crystal; symmetry; functional; calculated direct–fundamental quasiparticle gap difference (G₀W₀, electron–hole interaction neglected) [eV]
ZnGa2SnN4; I-42m; G₀W₀@r2SCAN; 0.00
Be2C; Fm-3m; G₀W₀@r2SCAN; 3.34
PdRe2O8; C2221; G₀W₀@r2SCAN; 0.02
LaGaN2; P21/c; G₀W₀@r2SCAN; 0.00
rutile TiO2; -; G₀W₀@r2SCAN; 0.03
LaAuO2; R-3m; G₀W₀@r2SCAN; 0.10
Lu3YO6; Ia-3; G₀W₀@r2SCAN; 0.01
Sc2Ti3O9; C2/c; G₀W₀@r2SCAN; 0.13